When a Ga atom (bonded to 5 O; 3.17 Å from the defect) at an O vacancy holding one H (charge +1; as H on metal; the missing O was bonded to 3 In and 1 Zn; nearest metals In at 2.1 Å, In at 2.1 Å, In at 2.5 Å, Zn at 2.7 Å and Ga at 3.1 Å) in amorphous InGaZnO4 generated with a cooling rate of 3 K/ps is calculated with HSE06 on r²SCAN geometries (remark: such values missed their lab check; a learned potential made the glass), the ⁷¹Ga C_Q is -16.6 MHz.